wurtzite aluminum nitride (space group P63mc, no. 186), Si_Al–Zr_Al complex, charge 0, spin 1, about C1 symmetry, nucleus: Zr with 5 N at 2.12 to 2.67 Å, part of the defect and with the most spin by HSE06 → net spin on the atom (in its Voronoi cell) 1.064 electrons, net s spin on the atom (in its PAW sphere) 0.065 electrons, net p spin on the atom (in its PAW sphere) -0.004 electrons, net d spin on the atom (in its PAW sphere) 0.707 electrons, net f spin on the atom (in its PAW sphere) 0.001 electrons
bromine-modified monoclinic HfO2(-111) (formerly bare, O substituted by 2 Br, 0.8 per nm²), recoil ejection of HfBr2 from the surface, outward kick normal to the surface on all of HfBr2 including shared ligands, 5 Hf-O and 3 Br-Hf bonds to the surface, Hf 1.98 Å below the highest atom, A = 1.31 nm², T = 0 K by RPBE on r2SCAN geometries (remark: not checked against measurements) → frozen-atom removal energy (to take neutral HfBr2 far away with every atom frozen) 16.42 eV
amorphous In2O3, O atom (of a hydroxyl; neighbours In at 2.12 Å (which has 5 O), In at 2.19 Å (6 O); H at 0.988 Å; 0.99 Å from the defect) at interstitial H (charge +1; as a hydroxyl; nearest metals In at 2.5 Å, In at 2.6 Å, In at 2.7 Å, In at 2.8 Å and In at 3.0 Å) by HSE06 on r2SCAN geometries (remark: such values missed their lab check; a learned potential made the glass) → quadrupole coupling C_Q of ¹⁷O -5.15 MHz, field-gradient asymmetry η 0.18
Si(100)-(2×1), with one H on each dimer atom, band of the C-O stretch of O bonded to C and Ir (mixed with the C-C stretch of CH bonded to two C; the higher in wavenumber of 2 such; 2 modes per cell) at the reacting site after the step Si-H* + Ir(acac)3 → Si-Ir(acac)2* + Hacac, 1.2 nm² cell by rev-vdW-DF2 (remark: the product may have lower forms) → harmonic wavenumber (intensity-weighted mean) 1520 cm-1
Si2H6 on CH2CHCH2-precovered (2.9 nm⁻²) Ni-terminated δ-Ni2Si(100), b<a<c, periodic surface cell of 1.05 square nanometres by rev-vdW-DF2 (remark: the layer rearranges into a higher form than its reference, and a lower one may exist; it may split as it lands) → shortest bond from adsorbate Si to surface Ni 2.25 Å, shortest bond from adsorbate H to surface Ni 1.55 Å, longest Si-H bond length within the adsorbate 1.77 Å, Si-Si bond length within the adsorbate 2.35 Å
gaseous AsH2(OEt), name: ethoxyarsine by G0W0@ωB97X-D3(BJ)//ωB97X-D3(BJ) → binding energy of occupied level 1 (counted from the highest, with levels of like energy grouped) 10.3 eV, binding energy of occupied level 2 (counted from the highest, with levels of like energy grouped) 10.6 eV, binding energy of occupied level 3 (counted from the highest, with levels of like energy grouped) 11.6 eV, binding energy of occupied level 4 (counted from the highest, with levels of like energy grouped) 12.7 eV, binding energy of occupied level 5 (counted from the highest, with levels of like energy grouped) 13.8 eV, binding energy of occupied level 6 (counted from the highest, with levels of like energy grouped) 13.9 eV
SiH3N(CH3)2 + CH3SH → SiH3SCH3 + HN(CH3)2 (gas-phase protonolysis) by transition-state theory with Eckart tunneling on CCSD(T)//ωB97X-D3(BJ) (remark: the same calculation in ωB97M-V missed its lab check on rates; part of the path wasn't followed, so the barrier may be higher) → log10 of the rate constant in cm³ molecule⁻¹ s⁻¹ (100 °C, high-pressure limit) -24.0, log10 of the rate constant in cm³ molecule⁻¹ s⁻¹ (200 °C, high-pressure limit) -22.0, log10 of the rate constant in cm³ molecule⁻¹ s⁻¹ (300 °C, high-pressure limit) -20.7, log10 of the rate constant in cm³ molecule⁻¹ s⁻¹ (400 °C, high-pressure limit) -19.8
the gas-phase protolysis TaBr5 + H2O2 → Ta(OOH)Br4 + HBr by CCSD(T)//ωB97X-D3(BJ) (remark: the same calculation in ωB97M-V missed its lab check on transition metals' reaction enthalpies) → reaction enthalpy at 298 K -27.9 kJ/mol